Ta2HfC2 in Immm; r2SCAN meta-GGA; volume: 13.7 Å³/atom